Computed values

- Sn4Ge11Si (space group P3m1), neutral Sn vacancy (site 2 of 4), 48-atom cell: LDA density of states N(E) averaged over approximately E$_F$ ± 0.4 eV 0.170 states/eV per atom
- D019 Ni$_3$Sn, Y-on-Sn substitution, 1 in 6: r2SCAN a-axis lattice constant 5.292 Å, lattice constant c 4.216 Å, average distance from the impurity site to the 12 nearest atoms 2.713 Å, change in average atomic volume 1.997 %
- EuAgP (space group P6$_3$/mmc, hexagonal), neutral interstitial N, 24-atom cell: PBEsol max. displacement of host atoms 0.206 Å
- ScPdAu4 (space group C2/m), (010) surface, 17.3 Å film: r²SCAN+D3(BJ)-ATM work function φ 4.80 eV
- Ag$_5$Cu$_4$ (space group R3, rhombohedral), Au-on-Ag substitution (site 1 of 3), 5% Au: r2SCAN density of states N(E) averaged over approximately E$_F$ ± 0.4 eV 0.273 states/eV per atom
- Ni$_5$SnAs$_2$ (space group Immm, orthorhombic), (001)-oriented surface, 5.6 Å film: MS-PBEl work function φ 4.98 eV
- CaScNi2Al4 (space group Amm2), (010) surface, 6.0 Å film: HSE06 work function φ 3.78 eV
- Ir$_5$Co$_9$ (space group P3m1, trigonal), Au-on-Ir substitution (site 3 of 5), 20% Au: PBEsol a-axis lattice constant 2.626 Å, lattice constant c 28.67 Å, average distance from the impurity site to the 12 nearest atoms 2.681 Å, change in average atomic volume 1.917 %